Calculated properties

Formula  Symmetry  Functional  me* [m_e]
sodium tetrachloromercurate (Na₂HgCl₄)  Cmmm  BEEF-vdW  0.56
H1 K1 Na1 P1  P3m1  hybrid DFT (HSE06)  0.29
Ba4 Mg1 Te5  R3̄m  DFT (PBEsol)  0.36
Cd1 S1 Se5 Zn5  Pm  DFT (LDA)  0.08